DFT results

When Cr3Si-type Nb3Rh is calculated with LAK, the density of states N(E) averaged over approximately EF ± 0.4 eV is 0.747 states/eV per atom.